Within Boltzmann equation in r2SCAN, with Lu's mass set to 40, LuAlO3 (Pnma) (temperature: 300, mass of: Lu, mass: 40.0) is found to have a r2SCAN Boltzmann-transport lattice thermal conductivity κ_lat at 300 K, averaged over x, y and z, with the mass of one element artificially changed of 13.58 W/(m·K), a largest eigenvalue of κ_lat (r2SCAN, phonon BTE, T = 300 K, one element's mass altered) of 14.44 W/(m·K), a lattice thermal conductivity along the least conductive direction at 300 K (BTE, r2SCAN, one element's atomic mass modified) of 12.28 W/(m·K), a lattice thermal conductivity anisotropy κ_max/κ_min at 300 K with one element's mass changed (BTE, r2SCAN) of 1.18, an isotopically pure average lattice thermal conductivity at 300 K (r2SCAN, BTE, one element's mass changed) of 13.62 W/(m·K) and an average phonon linewidth-to-frequency ratio at 300 K from the r2SCAN Boltzmann transport equation with the mass of one element modified of 1.00 %.

Within Boltzmann equation in r2SCAN+rVV10, with Zn's mass set to 112.4, Zn2MgSe3 (No. 44) (temperature: 300, mass of: Zn, mass: 112.4) is found to have a r2SCAN Boltzmann-transport lattice thermal conductivity κ_lat at 300 K, averaged over x, y and z, with the mass of one element artificially changed of 9.11 W/(m·K), a largest eigenvalue of κ_lat (r2SCAN, phonon BTE, T = 300 K, one element's mass altered) of 10.30 W/(m·K), a lattice thermal conductivity along the least conductive direction at 300 K (BTE, r2SCAN, one element's atomic mass modified) of 8.43 W/(m·K), a lattice thermal conductivity anisotropy κ_max/κ_min at 300 K with one element's mass changed (BTE, r2SCAN) of 1.22, an isotopically pure average lattice thermal conductivity at 300 K (r2SCAN, BTE, one element's mass changed) of 9.47 W/(m·K) and an average phonon linewidth-to-frequency ratio at 300 K from the r2SCAN Boltzmann transport equation with the mass of one element modified of 1.15 %.

Within Boltzmann equation in r2SCAN, with Be's mass set to 24.3, chalcopyrite SnBeP2 (temperature: 300, grain: 20, mass of: Be, mass: 24.3) is found to have a r2SCAN Boltzmann-transport lattice thermal conductivity κ_lat at 300 K, averaged over x, y and z, with the mass of one element artificially changed of 24.91 W/(m·K), a largest eigenvalue of κ_lat (r2SCAN, phonon BTE, T = 300 K, one element's mass altered) of 25.36 W/(m·K), a lattice thermal conductivity along the least conductive direction at 300 K (BTE, r2SCAN, one element's atomic mass modified) of 24.01 W/(m·K), a lattice thermal conductivity anisotropy κ_max/κ_min at 300 K with one element's mass changed (BTE, r2SCAN) of 1.06, an isotopically pure average lattice thermal conductivity at 300 K (r2SCAN, BTE, one element's mass changed) of 26.69 W/(m·K) and an average phonon linewidth-to-frequency ratio at 300 K from the r2SCAN Boltzmann transport equation with the mass of one element modified of 0.40 %.

Within Boltzmann equation in r2SCAN, with Sb's mass set to 209, GaSbO3 (P21/c) (temperature: 300, mass of: Sb, mass: 209.0) is found to have a r2SCAN Boltzmann-transport lattice thermal conductivity κ_lat at 300 K, averaged over x, y and z, with the mass of one element artificially changed of 4.19 W/(m·K), a largest eigenvalue of κ_lat (r2SCAN, phonon BTE, T = 300 K, one element's mass altered) of 4.76 W/(m·K), a lattice thermal conductivity along the least conductive direction at 300 K (BTE, r2SCAN, one element's atomic mass modified) of 3.20 W/(m·K), a lattice thermal conductivity anisotropy κ_max/κ_min at 300 K with one element's mass changed (BTE, r2SCAN) of 1.49, an isotopically pure average lattice thermal conductivity at 300 K (r2SCAN, BTE, one element's mass changed) of 4.20 W/(m·K) and an average phonon linewidth-to-frequency ratio at 300 K from the r2SCAN Boltzmann transport equation with the mass of one element modified of 2.33 %.

perovskite sodium antimonate (No. 62) (temperature: 300, mass of: Na, mass: 87.6) was studied in Boltzmann equation in r2SCAN, with Na's mass set to 87.6, where its r2SCAN Boltzmann-transport lattice thermal conductivity κ_lat at 300 K, averaged over x, y and z, with the mass of one element artificially changed equals 6.93 W/(m·K), its largest eigenvalue of κ_lat (r2SCAN, phonon BTE, T = 300 K, one element's mass altered) equals 7.43 W/(m·K), its lattice thermal conductivity along the least conductive direction at 300 K (BTE, r2SCAN, one element's atomic mass modified) equals 6.55 W/(m·K), its lattice thermal conductivity anisotropy κ_max/κ_min at 300 K with one element's mass changed (BTE, r2SCAN) equals 1.13, its isotopically pure average lattice thermal conductivity at 300 K (r2SCAN, BTE, one element's mass changed) equals 6.95 W/(m·K) and its average phonon linewidth-to-frequency ratio at 300 K from the r2SCAN Boltzmann transport equation with the mass of one element modified equals 2.09 %.

Within Boltzmann equation in r2SCAN, with As's mass set to 31, ZnGeAsP (Cc) (temperature: 300, mass of: As, mass: 31.0) is found to have a r2SCAN Boltzmann-transport lattice thermal conductivity κ_lat at 300 K, averaged over x, y and z, with the mass of one element artificially changed of 34.18 W/(m·K), a largest eigenvalue of κ_lat (r2SCAN, phonon BTE, T = 300 K, one element's mass altered) of 35.53 W/(m·K), a lattice thermal conductivity along the least conductive direction at 300 K (BTE, r2SCAN, one element's atomic mass modified) of 33.09 W/(m·K), a lattice thermal conductivity anisotropy κ_max/κ_min at 300 K with one element's mass changed (BTE, r2SCAN) of 1.07, an isotopically pure average lattice thermal conductivity at 300 K (r2SCAN, BTE, one element's mass changed) of 37.20 W/(m·K) and an average phonon linewidth-to-frequency ratio at 300 K from the r2SCAN Boltzmann transport equation with the mass of one element modified of 0.67 %.

Within Boltzmann equation in r2SCAN, with Se's mass set to 32, rock-salt magnesium selenide (temperature: 300, mass of: Se, mass: 32.0) is found to have a r2SCAN Boltzmann-transport lattice thermal conductivity κ_lat at 300 K, averaged over x, y and z, with the mass of one element artificially changed of 10.93 W/(m·K), a largest eigenvalue of κ_lat (r2SCAN, phonon BTE, T = 300 K, one element's mass altered) of 10.93 W/(m·K), a lattice thermal conductivity along the least conductive direction at 300 K (BTE, r2SCAN, one element's atomic mass modified) of 10.93 W/(m·K), a lattice thermal conductivity anisotropy κ_max/κ_min at 300 K with one element's mass changed (BTE, r2SCAN) of 1.00, an isotopically pure average lattice thermal conductivity at 300 K (r2SCAN, BTE, one element's mass changed) of 11.42 W/(m·K) and an average phonon linewidth-to-frequency ratio at 300 K from the r2SCAN Boltzmann transport equation with the mass of one element modified of 1.93 %.

InZn2AgTe4 (No. 121) (temperature: 300, mass of: Ag, mass: 63.5) was studied in Boltzmann equation in r2SCAN, with Ag's mass set to 63.5, where its r2SCAN Boltzmann-transport lattice thermal conductivity κ_lat at 300 K, averaged over x, y and z, with the mass of one element artificially changed equals 5.04 W/(m·K), its largest eigenvalue of κ_lat (r2SCAN, phonon BTE, T = 300 K, one element's mass altered) equals 5.13 W/(m·K), its lattice thermal conductivity along the least conductive direction at 300 K (BTE, r2SCAN, one element's atomic mass modified) equals 4.86 W/(m·K), its lattice thermal conductivity anisotropy κ_max/κ_min at 300 K with one element's mass changed (BTE, r2SCAN) equals 1.06, its isotopically pure average lattice thermal conductivity at 300 K (r2SCAN, BTE, one element's mass changed) equals 5.10 W/(m·K) and its average phonon linewidth-to-frequency ratio at 300 K from the r2SCAN Boltzmann transport equation with the mass of one element modified equals 1.60 %.

HgCu2SiTe2Se2 (No. 42) (temperature: 300, mass of: Hg, mass: 65.0) was studied in Boltzmann equation in r2SCAN+rVV10, with Hg's mass set to 65, where its r2SCAN Boltzmann-transport lattice thermal conductivity κ_lat at 300 K, averaged over x, y and z, with the mass of one element artificially changed equals 1.14 W/(m·K), its largest eigenvalue of κ_lat (r2SCAN, phonon BTE, T = 300 K, one element's mass altered) equals 1.37 W/(m·K), its lattice thermal conductivity along the least conductive direction at 300 K (BTE, r2SCAN, one element's atomic mass modified) equals 0.86 W/(m·K), its lattice thermal conductivity anisotropy κ_max/κ_min at 300 K with one element's mass changed (BTE, r2SCAN) equals 1.59, its isotopically pure average lattice thermal conductivity at 300 K (r2SCAN, BTE, one element's mass changed) equals 1.15 W/(m·K) and its average phonon linewidth-to-frequency ratio at 300 K from the r2SCAN Boltzmann transport equation with the mass of one element modified equals 4.88 %.

Within Boltzmann equation in r2SCAN+rVV10, with Be's mass set to 65.4, BeGeAs2 (I-42d) (temperature: 300, mass of: Be, mass: 65.4) is found to have a r2SCAN Boltzmann-transport lattice thermal conductivity κ_lat at 300 K, averaged over x, y and z, with the mass of one element artificially changed of 38.79 W/(m·K), a largest eigenvalue of κ_lat (r2SCAN, phonon BTE, T = 300 K, one element's mass altered) of 39.06 W/(m·K), a lattice thermal conductivity along the least conductive direction at 300 K (BTE, r2SCAN, one element's atomic mass modified) of 38.26 W/(m·K), a lattice thermal conductivity anisotropy κ_max/κ_min at 300 K with one element's mass changed (BTE, r2SCAN) of 1.02, an isotopically pure average lattice thermal conductivity at 300 K (r2SCAN, BTE, one element's mass changed) of 39.83 W/(m·K) and an average phonon linewidth-to-frequency ratio at 300 K from the r2SCAN Boltzmann transport equation with the mass of one element modified of 0.36 %.

Cu2GeO3 (No. 36) (temperature: 300, mass of: Ge, mass: 28.1) was studied in Boltzmann equation in r2SCAN, with Ge's mass set to 28.1, where its r2SCAN Boltzmann-transport lattice thermal conductivity κ_lat at 300 K, averaged over x, y and z, with the mass of one element artificially changed equals 2.33 W/(m·K), its largest eigenvalue of κ_lat (r2SCAN, phonon BTE, T = 300 K, one element's mass altered) equals 2.91 W/(m·K), its lattice thermal conductivity along the least conductive direction at 300 K (BTE, r2SCAN, one element's atomic mass modified) equals 1.91 W/(m·K), its lattice thermal conductivity anisotropy κ_max/κ_min at 300 K with one element's mass changed (BTE, r2SCAN) equals 1.52, its isotopically pure average lattice thermal conductivity at 300 K (r2SCAN, BTE, one element's mass changed) equals 2.34 W/(m·K) and its average phonon linewidth-to-frequency ratio at 300 K from the r2SCAN Boltzmann transport equation with the mass of one element modified equals 4.02 %.

Within Boltzmann equation in r2SCAN+rVV10, with Br's mass set to 127.6, Ba4Se3Br (No. 139) (temperature: 300, grain: 20, mass of: Br, mass: 127.6) (remark: without scattering by electrons; metallic, and in good metals electrons carry most of the heat; the lattice part leaves out scattering by electrons, so may be too high) is found to have a r2SCAN Boltzmann-transport lattice thermal conductivity κ_lat at 300 K, averaged over x, y and z, with the mass of one element artificially changed of 8.77 W/(m·K), a largest eigenvalue of κ_lat (r2SCAN, phonon BTE, T = 300 K, one element's mass altered) of 9.42 W/(m·K), a lattice thermal conductivity along the least conductive direction at 300 K (BTE, r2SCAN, one element's atomic mass modified) of 7.48 W/(m·K), a lattice thermal conductivity anisotropy κ_max/κ_min at 300 K with one element's mass changed (BTE, r2SCAN) of 1.26, an isotopically pure average lattice thermal conductivity at 300 K (r2SCAN, BTE, one element's mass changed) of 8.91 W/(m·K) and a lattice thermal conductivity along the a axis at 300 K from the Boltzmann transport equation in r2SCAN with the atomic mass of one element changed of 9.42 W/(m·K).